tetragonal IrSc2O6 [P42/mnm] / r2SCAN shifted to the HSE06 gap / ordinary refractive index at 589 nm 3.41 / nc(589 nm) 3.15
monoclinic Ca2TlNaCl8 [P2/m] / r2SCAN+rVV10 shifted to the HSE06 gap / n at 589 nm along the indicatrix axis 29° from the crystallographic c axis 1.80 / n (λ = 589 nm, E at 29° to a) 1.84 / refractive index n along [010] at λ = 589 nm 1.86
rhombohedral Mn3GeBr8 [R-3m] / r2SCAN+U+rVV10 shifted to the HSE06 gap / ordinary refractive index at 589 nm 2.18 / nc(589 nm) 2.10
orthorhombic CrCa3N4 [Pmn21] / r2SCAN shifted to the HSE06 gap / RI at 589 nm (along a) 2.61 / refractive index n along [010] at λ = 589 nm 2.61 / nc(589 nm) 2.49
tetragonal AgKPo [P4/nmm] / r2SCAN+rVV10 shifted to the HSE06 gap / ordinary refractive index at 589 nm 3.02 / nc(589 nm) 2.99
orthorhombic ZnLi2GeS4 [Pna21] / r2SCAN shifted to the HSE06 gap / RI at 589 nm (along a) 2.24 / refractive index n along [010] at λ = 589 nm 2.21 / nc(589 nm) 2.24
iridarsenite (IrAs2) / r2SCAN shifted to the HSE06 gap / n at 589 nm along the indicatrix axis 18° from the crystallographic c axis 4.78 / refractive index n along [010] at λ = 589 nm 5.24 / n (λ = 589 nm, E at 41° to a) 5.05
triclinic C11H11NOS2 [P-1] / r2SCAN+rVV10 shifted to the HSE06 gap / n at 589 nm along the indicatrix axis 35° from the crystallographic c axis 1.62 / refractive index for 589 nm light polarised at an angle of 40° to the b-axis 2.00 / n (λ = 589 nm, E at 34° to a) 2.53